Within TASK, an As dangling bond (backed by two Ga and one As) with added OH near the interface of Al2O3 on As-terminated GaAs(001) (1.2 Å inside GaAs from interface 2, where its bottom As-terminated (001) surface meets Al<sub>2</sub>O<sub>3</sub>) (remark: one site in one model; one charge is only metastable; a lower structure may be missing; the passivant also bonds to other atoms; the passivant doesn't stay bonded at the defect; the defect moves or rebonds away from this site; its depth differs with its charge; the same calculation in HSE06 missed its lab check) is found to have an energy of the 0/-2 transition level relative to the valence-band edge of GaAs of -0.14 eV.